Calculations on C7H3AgN2O6 (No. 14) with HSE06 hybrid DFT yield a computed band gap of 2.35 eV.

Calculations on Cu3SbS2 (No. 12) with r2SCAN meta-GGA yield a computed band gap of 0.00 eV.